Calculations on RuNi₃SiGe (#6) with PET-OMat-S (machine-learned potential) yield a polycrystalline shear wave velocity of 2.548 km s⁻¹ and a Debye temperature from elastic constants of 371.5 K.
With HSE, we obtain for a neutral oxygen vacancy defect (Va_{O}) (site 3 of 5) in Ni₂VPO₇ (#8) (simulation box of 33 atoms) a calculated largest E_g near the Fermi energy of 2.332 eV, a calculated energy gap between occupied and unoccupied states of 2.332 eV, a total spin magnetic moment of the cell of 12 Bohr magnetons and a largest single-site spin moment (m_max) of 1.767 Bohr magnetons.
Calculations on neutral interstitial antimony (Sbᵢ) in Sn₆Sb₂TeSe₃ (#2) (36-atom cell, chemical potentials of the pure elements) with optPBE-vdW (remark: doubtful: it includes the strain energy of another functional's geometry) yield a defect formation enthalpy ΔH_f of 1.68 eV.
Calculations on the (110) face of Fe-Co-Pt compound Fe₂CoPt₃ (#10) (d_slab = 9.2 Å) with r2SCAN+rVV10 yield a work function of 4.81 eV.
With r²SCAN, we obtain for the (100) face of lanthanum nickel copper silicide LaNiCuSi₂ (#129) (d_slab = 6.1 Å) a surface energy γ of 1.53 J/m².
Calculations on the (11-20) surface of MgTi2C (R-3m) (9.2 Å film) with GGA-PBEsol yield a surface energy γ of 2.30 J/m².
Calculations on the scandium aluminum niobium oxide Sc₂AlNbO₇ (#8) with HSE yield a calculated smallest direct gap of 6.040 eV.
Calculations on the (100) face of Ba-Rh-Ir-Sn compound BaRhIrSn₂ (#119) (d_slab = 8.9 Å) with PET-OMat-S (machine-learned potential) yield a surface energy γ of 0.78 J/m².